Computed values

Crystal & Space group & Theory & Result \\
\hline
Cu2O3Sr & Cmmm & DFT (r2SCAN) & RMS atomic displacement (O, a axis, 298 K) 0.076 Å; square root of the b-axis mean-square displacement of O at 298 K 0.071 Å; square root of the c-axis mean-square displacement (MSD) of O at 298 K 0.121 Å \\
SrMn2S4 & Fdd2 & DFT (r2SCAN) & RMS atomic displacement (S, a axis, 298 K) 0.100 Å; square root of the b-axis mean-square displacement of S at 298 K 0.123 Å; square root of the c-axis mean-square displacement (MSD) of S at 298 K 0.104 Å \\
Sc2SeS2 & Immm & DFT (r2SCAN) & RMS atomic displacement (Sc, a axis, 298 K) 0.083 Å; square root of the b-axis mean-square displacement of Sc at 298 K 0.084 Å; square root of the c-axis mean-square displacement (MSD) of Sc at 298 K 0.095 Å; RMS atomic displacement (Se, a axis, 298 K) 0.076 Å; square root of the b-axis mean-square displacement of Se at 298 K 0.169 Å; square root of the c-axis mean-square displacement (MSD) of Se at 298 K 0.082 Å \\
ZnCrP2O7 & P-1 & r²SCAN+U & RMS atomic displacement (P, a axis, 298 K) 0.071 Å; square root of the b-axis mean-square displacement of P at 298 K 0.063 Å; square root of the c-axis mean-square displacement (MSD) of P at 298 K 0.072 Å; RMS atomic displacement (O, a axis, 298 K) 0.094 Å; square root of the b-axis mean-square displacement of O at 298 K 0.089 Å; square root of the c-axis mean-square displacement (MSD) of O at 298 K 0.101 Å \\
Al2BaSe4 & Cccm & r²SCAN+rVV10 & RMS atomic displacement (Ba, a axis, 298 K) 0.142 Å; square root of the b-axis mean-square displacement of Ba at 298 K 0.107 Å; square root of the c-axis mean-square displacement (MSD) of Ba at 298 K 0.108 Å; RMS atomic displacement (Al, a axis, 298 K) 0.089 Å; square root of the b-axis mean-square displacement of Al at 298 K 0.114 Å; square root of the c-axis mean-square displacement (MSD) of Al at 298 K 0.116 Å \\
Ac2ClI2N & Ibam & r²SCAN+rVV10 & RMS atomic displacement (Ac, a axis, 298 K) 0.098 Å; square root of the b-axis mean-square displacement of Ac at 298 K 0.101 Å; square root of the c-axis mean-square displacement (MSD) of Ac at 298 K 0.084 Å; RMS atomic displacement (N, a axis, 298 K) 0.100 Å; square root of the b-axis mean-square displacement of N at 298 K 0.104 Å; square root of the c-axis mean-square displacement (MSD) of N at 298 K 0.083 Å \\
Ti5CN4 & R-3m & DFT (r2SCAN) & square root of the c-axis mean-square displacement (MSD) of Ti at 298 K 0.055 Å; rms displacement of Ti perpendicular to c at 298 K 0.056 Å; square root of the c-axis mean-square displacement (MSD) of C at 298 K 0.056 Å; rms displacement of C perpendicular to c at 298 K 0.055 Å; square root of the c-axis mean-square displacement (MSD) of N at 298 K 0.057 Å; rms displacement of N perpendicular to c at 298 K 0.057 Å \\
GdLa15O24 & C2 & DFT (r2SCAN) & RMS atomic displacement (La, a axis, 298 K) 0.071 Å; square root of the b-axis mean-square displacement of La at 298 K 0.070 Å; square root of the c-axis mean-square displacement (MSD) of La at 298 K 0.070 Å; RMS atomic displacement (Gd, a axis, 298 K) 0.069 Å; square root of the b-axis mean-square displacement of Gd at 298 K 0.068 Å; square root of the c-axis mean-square displacement (MSD) of Gd at 298 K 0.068 Å \\
Cl2Eu2O3Si & I4/m & DFT (r2SCAN) & square root of the c-axis mean-square displacement (MSD) of Cl at 298 K 0.182 Å; rms displacement of Cl perpendicular to c at 298 K 0.131 Å \\
tricalcium uranate & R-3 & DFT (r2SCAN) & square root of the c-axis mean-square displacement (MSD) of Ca at 298 K 0.082 Å; rms displacement of Ca perpendicular to c at 298 K 0.077 Å; square root of the c-axis mean-square displacement (MSD) of U at 298 K 0.064 Å; rms displacement of U perpendicular to c at 298 K 0.061 Å; square root of the c-axis mean-square displacement (MSD) of O at 298 K 0.093 Å; rms displacement of O perpendicular to c at 298 K 0.087 Å \\
Hf2PdRuSb2 & I-42d & DFT (r2SCAN) & square root of the c-axis mean-square displacement (MSD) of Sb at 298 K 0.065 Å; rms displacement of Sb perpendicular to c at 298 K 0.065 Å \\
Na2BaAl4Si4O16 & Iba2 & DFT (r2SCAN) & RMS atomic displacement (Na, a axis, 298 K) 0.135 Å; square root of the b-axis mean-square displacement of Na at 298 K 0.107 Å; square root of the c-axis mean-square displacement (MSD) of Na at 298 K 0.120 Å; RMS atomic displacement (Ba, a axis, 298 K) 0.102 Å; square root of the b-axis mean-square displacement of Ba at 298 K 0.075 Å; square root of the c-axis mean-square displacement (MSD) of Ba at 298 K 0.078 Å \\
ditantalum silicide & I4/mcm & DFT (r2SCAN) & square root of the c-axis mean-square displacement (MSD) of Ta at 298 K 0.054 Å; rms displacement of Ta perpendicular to c at 298 K 0.054 Å; square root of the c-axis mean-square displacement (MSD) of Si at 298 K 0.056 Å; rms displacement of Si perpendicular to c at 298 K 0.058 Å \\
Cl4STl6 & P4/mnc & r²SCAN+rVV10 & square root of the c-axis mean-square displacement (MSD) of Tl at 298 K 0.172 Å; rms displacement of Tl perpendicular to c at 298 K 0.177 Å; square root of the c-axis mean-square displacement (MSD) of S at 298 K 0.121 Å; rms displacement of S perpendicular to c at 298 K 0.139 Å; square root of the c-axis mean-square displacement (MSD) of Cl at 298 K 0.180 Å; rms displacement of Cl perpendicular to c at 298 K 0.172 Å \\
BaYSi4N7 & P63mc & DFT (r2SCAN) & square root of the c-axis mean-square displacement (MSD) of N at 298 K 0.065 Å; rms displacement of N perpendicular to c at 298 K 0.068 Å \\
BaCaSn & P4/nmm & DFT (r2SCAN) & square root of the c-axis mean-square displacement (MSD) of Ba at 298 K 0.121 Å; rms displacement of Ba perpendicular to c at 298 K 0.147 Å; square root of the c-axis mean-square displacement (MSD) of Ca at 298 K 0.123 Å; rms displacement of Ca perpendicular to c at 298 K 0.109 Å; square root of the c-axis mean-square displacement (MSD) of Sn at 298 K 0.110 Å; rms displacement of Sn perpendicular to c at 298 K 0.112 Å \\
BaCa2In6O12 & P-6 & DFT (r2SCAN) & square root of the c-axis mean-square displacement (MSD) of O at 298 K 0.074 Å; rms displacement of O perpendicular to c at 298 K 0.083 Å \\
La3ONS2 & C2/m & DFT (r2SCAN) & RMS atomic displacement (La, a axis, 298 K) 0.079 Å; square root of the b-axis mean-square displacement of La at 298 K 0.074 Å; square root of the c-axis mean-square displacement (MSD) of La at 298 K 0.079 Å; RMS atomic displacement (O, a axis, 298 K) 0.087 Å; square root of the b-axis mean-square displacement of O at 298 K 0.087 Å; square root of the c-axis mean-square displacement (MSD) of O at 298 K 0.092 Å \\
AgF4Na & I4/mcm & DFT (r2SCAN) & square root of the c-axis mean-square displacement (MSD) of Na at 298 K 0.123 Å; rms displacement of Na perpendicular to c at 298 K 0.127 Å; square root of the c-axis mean-square displacement (MSD) of Ag at 298 K 0.105 Å; rms displacement of Ag perpendicular to c at 298 K 0.095 Å; square root of the c-axis mean-square displacement (MSD) of F at 298 K 0.137 Å; rms displacement of F perpendicular to c at 298 K 0.129 Å \\
SSe2Y2 & Cmcm & DFT (r2SCAN) & RMS atomic displacement (S, a axis, 298 K) 0.096 Å; square root of the b-axis mean-square displacement of S at 298 K 0.089 Å; square root of the c-axis mean-square displacement (MSD) of S at 298 K 0.082 Å \\
actinium oxybromide & P4/nmm & DFT (r2SCAN) & square root of the c-axis mean-square displacement (MSD) of Ac at 298 K 0.090 Å; rms displacement of Ac perpendicular to c at 298 K 0.073 Å; square root of the c-axis mean-square displacement (MSD) of O at 298 K 0.102 Å; rms displacement of O perpendicular to c at 298 K 0.083 Å; square root of the c-axis mean-square displacement (MSD) of Br at 298 K 0.110 Å; rms displacement of Br perpendicular to c at 298 K 0.111 Å \\
Cs4F12Mn2Pd & I41/amd & r²SCAN+U & square root of the c-axis mean-square displacement (MSD) of Cs at 298 K 0.152 Å; rms displacement of Cs perpendicular to c at 298 K 0.133 Å; square root of the c-axis mean-square displacement (MSD) of Mn at 298 K 0.120 Å; rms displacement of Mn perpendicular to c at 298 K 0.116 Å; square root of the c-axis mean-square displacement (MSD) of Pd at 298 K 0.110 Å; rms displacement of Pd perpendicular to c at 298 K 0.096 Å \\
CN2O2Tm2 & P-3m1 & DFT (r2SCAN) & square root of the c-axis mean-square displacement (MSD) of Tm at 298 K 0.066 Å; rms displacement of Tm perpendicular to c at 298 K 0.067 Å; square root of the c-axis mean-square displacement (MSD) of C at 298 K 0.071 Å; rms displacement of C perpendicular to c at 298 K 0.087 Å; square root of the c-axis mean-square displacement (MSD) of O at 298 K 0.076 Å; rms displacement of O perpendicular to c at 298 K 0.076 Å \\
lead carbonate chloride & P4/mbm & DFT (r2SCAN) & square root of the c-axis mean-square displacement (MSD) of Pb at 298 K 0.122 Å; rms displacement of Pb perpendicular to c at 298 K 0.154 Å; square root of the c-axis mean-square displacement (MSD) of C at 298 K 0.100 Å; rms displacement of C perpendicular to c at 298 K 0.108 Å; square root of the c-axis mean-square displacement (MSD) of O at 298 K 0.112 Å; rms displacement of O perpendicular to c at 298 K 0.138 Å \\